| Compound | Space group | Case | Functional | Remark | Quadrupole coupling eQVzz/h of ²⁷Al [MHz] | Net spin on the atom (in its Voronoi cell) [electrons] |
|---|---|---|---|---|---|---|
| wurtzite aluminum nitride | No. 186 | complex formed by Al-site Ge and N-site C (GeAl–CN), charge -1, spin 1/2, about Cs symmetry, nucleus: Al with 4 N at 1.86 to 1.92 Å, 3.15 Å from the atom with the most spin | PBEsol on HSE06 geometries | this charge is never the stable one | 4.42 | 0.013 |
| corundum (alumina) | - | complex formed by Al-site La and Al-site C (LaAl–CAl), charge +2, spin 1/2, about C1 symmetry, nucleus: Al with 6 O at 1.80 to 1.98 Å, 1.85 Å from the atom with the most spin | PBEsol on HSE06 geometries | - | -6.99 | -0.003 |